Simulation summary

Compound	System	Functional	Remark	σ_peak (O K-edge absorption, 1st of 3 peaks) [Mb]	O K-edge XAS intensity at the top of peak 2 of 3 (as a cross section) [Mb]	Photoabsorption cross-section σ at the 3rd of 3 O K-edge peaks [Mb]
amorphous InGaZnO4	O atom (neighbours Zn at 1.96 Å (which has 4 O), Zn at 2.03 Å (4 O), In at 2.19 Å (6 O), In at 2.23 Å (6 O); 2.58 Å from the defect) at an O vacancy (charge +2; the missing O was bonded to 1 Ga and 2 Zn; nearest metals Zn at 2.2 Å, Ga at 2.5 Å, Zn at 2.8 Å, Ga at 3.1 Å and Ga at 3.5 Å), 1 eV broadening, energy scale calibrated to ZnO's measured peak	r2SCAN with a full core hole	not checked against measurements; a learned potential made the glass	1.36	0.64	0.62